InIr<sub>2</sub>Mo (space group No. 123), lattice parameters set to MgMoIr<sub>2</sub> values / LAK / density of states within about 0.2 eV of the Fermi level 0.422 states/eV per atom / mean Fermi velocity 6.786 10⁵ m/s
Mo<sub>6</sub>PbSn (space group No. 123) / r2SCAN+rVV10+SOC / density of states within about 0.2 eV of the Fermi level 0.893 states/eV per atom
GeNi<sub>3</sub>SiTi (space group No. 187), at 6 GPa / PBEsol+SOC / density of states within about 0.2 eV of the Fermi level 0.699 states/eV per atom
GdMn2Si2 (space group I4/mmm), +1.6% biaxial strain in the (001) plane / PBEsol+SOC / density of states within about 0.2 eV of the Fermi level 0.547 states/eV per atom / largest spin moment on one atom 6.726 μB / largest orbital moment on one atom, in size 0.029 μB
Au<sub>3</sub>Hg<sub>4</sub> (space group No. 139) / MS-PBEl / density of states within about 0.2 eV of the Fermi level 0.364 states/eV per atom
AgGaZr (space group No. 194), lattice parameters set to ZrCuGa values / OFR2 / density of states within about 0.2 eV of the Fermi level 0.724 states/eV per atom
GaHf<sub>6</sub>NSc (space group No. 216) / DFT (LDA) / density of states within about 0.2 eV of the Fermi level 1.094 states/eV per atom
Cu<sub>2</sub>In<sub>4</sub>LuY (space group No. 38) / DFT-PBEsol / density of states within about 0.2 eV of the Fermi level 0.414 states/eV per atom